* vapor-phase ligand metathesis of BCl3 with Al(CH3)3 giving BCl2CH3 and Al(CH3)2Cl: ωB97X-D3(BJ) activation entropy ΔS‡ at 298 K and 1 bar for the singlet pathway from isolated reactants -171.8 J/(mol K), ΔE_ZPE (singlet TS minus separated reactants) 5.7 kJ mol⁻¹
* gas-phase reaction MoOF4 + SiH(OSiH3)3 → MoH(O)F3 + SiF(OSiH3)3, second reactant: a molecular model of a hydride; surface modeled: silica: ωB97X-D3(BJ) (ωB97X-V for some structures) activation entropy ΔS‡ at 298 K and 1 bar for the singlet pathway from isolated reactants -183.8 J/(mol K), ΔE_ZPE (singlet TS minus separated reactants) 2.3 kJ mol⁻¹
* bimolecular oxidative-addition reaction between Co(CH2CHCH2)(CO)2(g) and Si2H6(g) producing Co(CH2CHCH2)(SiH3)2(CO)2(g): ωB97X-D3(BJ) activation entropy ΔS‡ at 298 K and 1 bar for the singlet pathway from isolated reactants -172.3 J/(mol K), ΔE_ZPE (singlet TS minus separated reactants) 7.8 kJ mol⁻¹
* gas-phase reaction Hf(CH3)2Cp2 + SiH(OSiH3)3 → Hf(Si(OSiH3)3)(CH3)2Cp + CpH, second reactant: a molecular model of a hydride; surface modeled: silica: ωB97X-D3(BJ) activation entropy ΔS‡ at 298 K and 1 bar for the singlet pathway from isolated reactants -233.0 J/(mol K), ΔE_ZPE (singlet TS minus separated reactants) 12.8 kJ mol⁻¹
* gas-phase abstraction Ru(CH2CHCHCH2)(PhEt) + CH3 → Ru(cyclo[C(CHCH3)CHCHCHCHCH])(CH2CHCHCH2) + CH4, PhEt: ethylbenzene: ωB97X-D3(BJ) Δ‡S at 298 K and 1 bar (doublet PES, referenced to separated reactants) -139.1 J/(mol K), ΔZPE‡ (doublet, relative to separated reactants) -3.5 kJ mol⁻¹
* oxygen atom transfer between MoCl4 and N2O to give MoOCl4 and N2 in the gas phase: ωB97X-D3(BJ) (remark: spin-contaminated) activation entropy ΔS‡ at 298 K and 1 bar for the singlet pathway from isolated reactants -145.8 J/(mol K), ΔE_ZPE (singlet TS minus separated reactants) -4.9 kJ mol⁻¹
* gas-phase silylation reaction SiH2Cl2 + Si2H6 → SiH3SiHCl2 + SiH4: ωB97X-D3(BJ) activation entropy ΔS‡ at 298 K and 1 bar for the singlet pathway from isolated reactants -170.0 J/(mol K), ΔE_ZPE (singlet TS minus separated reactants) 8.6 kJ mol⁻¹
* gas-phase abstraction Mo(PhEt)2 + OH → Mo(cyclo[C(CHCH3)CHCHCHCHCH])(PhEt) + H2O, PhEt: ethylbenzene: ωB97X-D3(BJ) Δ‡S at 298 K and 1 bar (doublet PES, referenced to separated reactants) -138.5 J/(mol K), ΔZPE‡ (doublet, relative to separated reactants) -2.0 kJ mol⁻¹
* vapor-phase ligand metathesis of NbI5 with Si2H6 giving NbHI4 and SiH3SiH2I: ωB97X-D3(BJ) activation entropy ΔS‡ at 298 K and 1 bar for the singlet pathway from isolated reactants -171.6 J/(mol K), ΔE_ZPE (singlet TS minus separated reactants) 4.8 kJ mol⁻¹
* gas-phase abstraction reaction of H atoms with MoF6 to give MoF5 and HF: ωB97X-D3(BJ) Δ‡S at 298 K and 1 bar (doublet PES, referenced to separated reactants) -69.5 J/(mol K), ΔZPE‡ (doublet, relative to separated reactants) 3.3 kJ mol⁻¹
* gas-phase protolysis Pt(acac)2 + N2H4 → Pt(NH2NH)(acac) + Hacac, Hacac: acetylacetone (enol), acac: acetylacetonate: ωB97X-D3(BJ) activation entropy ΔS‡ at 298 K and 1 bar for the singlet pathway from isolated reactants -159.6 J/(mol K), ΔE_ZPE (singlet TS minus separated reactants) 0.5 kJ mol⁻¹
* the gas-phase silylation HfF4 + SiH2Cl2 → Hf(SiHCl2)F3 + HF: ωB97X-D3(BJ) activation entropy ΔS‡ at 298 K and 1 bar for the singlet pathway from isolated reactants -149.9 J/(mol K), ΔE_ZPE (singlet TS minus separated reactants) -0.8 kJ mol⁻¹
* gas-phase ligand exchange SiH(N(CH3)2)3 + AlH3 → SiH2(N(CH3)2)2 + AlH2(N(CH3)2): ωB97X-D3(BJ) activation entropy ΔS‡ at 298 K and 1 bar for the singlet pathway from isolated reactants -186.8 J/(mol K), ΔE_ZPE (singlet TS minus separated reactants) 21.2 kJ mol⁻¹
* gas-phase silylation reaction In(CH3)3 + SiH4 → In(SiH3)(CH3)2 + CH4: ωB97X-D3(BJ) activation entropy ΔS‡ at 298 K and 1 bar for the singlet pathway from isolated reactants -135.0 J/(mol K), ΔE_ZPE (singlet TS minus separated reactants) 0.4 kJ mol⁻¹
* vapor-phase ligand metathesis of Si(CH3)4 with BH3 giving SiH(CH3)3 and BH2CH3: ωB97X-D3(BJ) activation entropy ΔS‡ at 298 K and 1 bar for the singlet pathway from isolated reactants -144.4 J/(mol K), ΔE_ZPE (singlet TS minus separated reactants) 17.6 kJ mol⁻¹
* the gas-phase oxidative addition Ru(PhEt) + H2O → RuH(PhEt)(OH), PhEt: ethylbenzene: ωB97X-D3(BJ) (ωB97X-V for some structures) activation entropy ΔS‡ at 298 K and 1 bar for the singlet pathway from isolated reactants -154.9 J/(mol K), ΔE_ZPE (singlet TS minus separated reactants) -1.2 kJ mol⁻¹